When a vacancy of Si next to interstitial H in α-quartz SiO2 (space group P3221) (net spin 1 μB at charge -2 and 0 μB at charge -3, in a metastable form at charge -3) is calculated with HISS (remark: one charge is never the lowest (negative U); an unsure charge correction; one vibration describes it poorly; such values missed their lab check), the dimensionless Huang–Rhys coupling constant S for the defect relaxing in charge state -2 from its charge -3 geometry is 37, the effective harmonic phonon energy of the q = -2 potential energy curve in the -2/-3 configuration coordinate diagram is 42 meV, the dimensionless Huang–Rhys coupling constant S for the defect relaxing in charge state -3 from its charge -2 geometry is 110 and the effective harmonic phonon energy of the q = -3 potential energy curve in the -2/-3 configuration coordinate diagram is 22 meV.
We ran r2SCAN meta-GGA on the fcc Rh Σ9 (221)[1-10] symmetrical tilt grain boundary containing Zn (substitutional (Rh replaced), solute loading 4.62 atoms per nm²) and found that its d_min(Zn-Rh) is 2.62 Å, its nearest-neighbour Zn–Zn spacing (minimum) is 2.69 Å, its q_Bader(Zn solute) is 0.43 e and its expansion normal to the boundary relative to the clean boundary is -0.02 Å.